First-principles data

La2SeSTe4 [Amm2], sheet, 1 layer
functional: LDA
remark: doubtful: the differences between the cells may be largely numerical noise or rounding
work function φ: 5.12 eV

Ba5Ca [Amm2], (010) surface, 4.3 Å film
functional: r²SCAN
work function φ: 2.28 eV

ordered ZnSn0.5Si0.5N2 [I-4, tetragonal], Fe at the Sn position (Fe_Sn), on 1 of 5 sublattice sites
functional: GGA-PBEsol
net μ_spin per cell: 4 Bohr magnetons
largest on-site spin moment: 2.930 Bohr magnetons

HgPtCs2Br6 [I4/mmm, tetragonal], (100) face, 3.9 Å thin film
functional: HSE
EA: 3.77 eV

GaCuTa4 [I422, tetragonal], Ni at the Cu position (Ni_Cu), on 1 of 4 sublattice sites
functional: HSE12
DOS within ~0.4 eV of EF: 0.452 states/eV per atom

Y2CaTe3, (010) slab, ≈9-Å-thick layer
functional: GGA-PBEsol
calculated E_gap: 0.00 eV

ordered Hf0.75Zr0.25O2 [I-42m, tetragonal], Nb at the Hf position (Nb_Hf) (site 2 of 2), on 1 of 12 sublattice sites
functional: DD-RSH-CAM
remark: doubtful: differences from other cells or methods may come from unequal k-meshes, smearings or other settings
largest on-site spin moment: 0.585 Bohr magnetons

ordered W0.5Mo0.5Si0.5Ge1.5 [Amm2, orthorhombic], neutral Si-on-W antisite (Si_W), supercell size: 36 atoms
functional: r²SCAN
DOS within ~0.4 eV of EF: 0.287 states/eV per atom

Ag4Au5Ge [P4/mmm, tetragonal], (101) face, 11.4 Å thin film
functional: r²SCAN
work function φ: 4.59 eV

SnSe [P21/m], sheet, 1 layer
functional: rVV10
remark: doubtful: the cells may differ in a second way, such as a distortion that only some of them made, so their differences needn't come from the stated change
directionally averaged hole effective mass (harmonic mean): 0.100 m_0

Zn8Se3Te5 [P3m1], P substituting for Te (site 5 of 5), 1 in 15
functional: r²SCAN
a-axis length: 4.167 angstrom
cell parameter along the c axis: 27.59 angstrom
mean distance between the dopant and its 4 nearest neighbours: 2.314 angstrom
ΔV_atom/V_atom: -1.684 %

WTi4 [P2_1/m, monoclinic], (010) face, 9.1 Å thin film
functional: r²SCAN
surface energy: 2.13 J m⁻²

GaPd2La5 [Fmmm, orthorhombic], neutral vacant La site (Va_La) (14-fold site), 32-site supercell, all Δμ = 0 relative to the elemental phases
functional: r²SCAN
formation energy E_f: 0.87 eV

Ni2CoV2Si4 [P3m1, trigonal], (11-20) face, 7.5 Å thin film
functional: r²SCAN
work function φ: 4.43 eV

AlNaSe2 [C2/m, monoclinic]
functional: r²SCAN
E_f: -1.20 eV per atom

Heusler AlFe2Mn, Ni at the Mn position (Ni_Mn), on 1 of 8 sublattice sites
functional: r²SCAN
remark: not the ground state
DOS within ~0.4 eV of EF: 0.983 states/eV per atom
degree of spin polarisation around EF: -52.44 %
net μ_spin per cell: 60.35 Bohr magnetons
largest on-site spin moment: 2.818 Bohr magnetons

In2PtY6 [P-62m, hexagonal], Pb at the In position (Pb_In), on 1 of 6 sublattice sites
functional: r2SCAN+SOC
substitution energy E_sub: -0.39 eV

ordered InSe0.5S0.5 [Pmn2_1, orthorhombic]
functional: revTPSS
calculated E_gap: 1.52 eV

Hf5NbFe4 [P4/mmm], (101) surface, 9.2 Å film
functional: HSE
remark: doubtful
work function φ: 3.88 eV

β-technetium trichloride
functional: HSE06+D3(BJ)
remark: doubtful
calculated Eg (direct): 1.044 eV

ordered Mg0.2Zn0.8Se0.8Te0.2 [Imm2, orthorhombic], (010) face, 8.2 Å thin film
functional: r2SCAN+D3(BJ)-ATM
ionization potential (IP): 5.71 eV

Ni7Co [P-6m2, hexagonal], neutral vacant Ni site (Va_Ni) (site 3 of 3), supercell size: 24 atoms
functional: GGA-PBEsol
DOS within ~0.4 eV of EF: 1.491 states/eV per atom
degree of spin polarisation around EF: -70.32 %
net μ_spin per cell: 18.33 Bohr magnetons
largest on-site spin moment: 1.818 Bohr magnetons

kieserite-type H2NiSeO5, neutral vacant O site (Va_O) (next to 2 H), 36-site supercell, all Δμ = 0 relative to the elemental phases
functional: r²SCAN
formation energy E_f: 4.22 eV

ordered In0.6Ga0.4P0.2As0.8 [Cm, monoclinic], (010) face, 6.2 Å thin film
functional: LDA
ionization potential (IP): 5.22 eV